First-principles data

| crystal | symmetry | case | theory | remark | result |
|---|---|---|---|---|---|
| Ga6Cu4La | P-6m2, hexagonal | neutral La-on-Cu antisite defect (8-fold site), 33-site supercell | optB88-vdW | - | DOS within ~0.4 eV of EF 0.330 states/eV per atom |
| ordered Ba0.5Sr0.5MgSi | P4mm, tetragonal | - | r2SCAN | - | DOS within ~0.4 eV of EF 0.101 states/eV per atom |
| ZrMg14Ca | P4/mmm, tetragonal | neutral Zr-on-Mg antisite defect (site 4 of 5), 32-site supercell | HSE06 | - | DOS within ~0.4 eV of EF 0.490 states/eV per atom |
| ordered Ir2RhCoAl3.5Ga0.5 | R-3m, rhombohedral | dopants on mutually distant sites | HSE06 | doubtful | DOS within ~0.4 eV of EF 0.264 states/eV per atom |
| Nb2PdS6 | C2/m, monoclinic | Nb-site Mo, site fraction 1/6 | HSE06+D3(BJ) | - | DOS within ~0.4 eV of EF 0.130 states/eV per atom |
| PtTe | P63/mmc, hexagonal | - | mBEEF | - | DOS within ~0.4 eV of EF 0.517 states/eV per atom |
| BaScP2O8 | P-3m1 | Sb substituting for P, 1 in 6 | r²SCAN+SOC | - | DOS within ~0.4 eV of EF 0.707 states/eV per atom |
| Ga2Ta4N | Pbam, orthorhombic | neutral vacant Ga site, 28-site supercell | HISS | - | DOS within ~0.4 eV of EF 0.298 states/eV per atom |
| elemental bismuth-I | - | - | LDA | doubtful | DOS within ~0.4 eV of EF 0.197 states/eV per atom |
| Al4CoPtRu2 | P4/mmm, tetragonal | - | r2SCAN | - | DOS within ~0.4 eV of EF 0.381 states/eV per atom |
| Ga3ZnY3Ge2 | P31m, trigonal | neutral vacant Y site, 27-site supercell | vdW-DF3-opt2 | - | DOS within ~0.4 eV of EF 0.387 states/eV per atom |
| Ni2IrHfGe2 | P4mm, tetragonal | - | optPBE-vdW | - | DOS within ~0.4 eV of EF 0.755 states/eV per atom |
| ScAsTe | P4/nmm, tetragonal | neutral Sc self-interstitial, 24-site supercell | r2SCAN | - | DOS within ~0.4 eV of EF 0.154 states/eV per atom |
| Cu4AuSi | C2/m, monoclinic | neutral Cu-on-Au antisite defect, 24-site supercell | MS-B86bl | doubtful | DOS within ~0.4 eV of EF 0.345 states/eV per atom |
| Al11Ti5 | P4mm, tetragonal | Al-site Pb (site 7 of 7), site fraction 1/22 | HSE06 | - | DOS within ~0.4 eV of EF 0.317 states/eV per atom |
| Os2DySi2 | I4/mmm, tetragonal | - | PBEsol | - | DOS within ~0.4 eV of EF 1.357 states/eV per atom; spin polarization near the Fermi level -57.16 %; max. atomic spin moment ms 4.756 Bohr magnetons |